First-principles data

r2SCAN predicts that the (325̄3) twin boundary in hexagonal close-packed ruthenium has a shortest Ru-Ru distance of 2.42 Å.